Simulation summary

Calculations on orthorhombic Sc6InN7 in Immm, orthorhombic (at 3 GPa) with LDA yield a lattice constant a of 3.149 Å, a lattice constant b of 4.443 Å, a lattice constant c of 21.96 Å, a density of 5.217 g/cm³, a mean distance to the nearest neighbour of 2.196 Å and a shortest distance from N to its first shell of neighbours of 2.169 Å.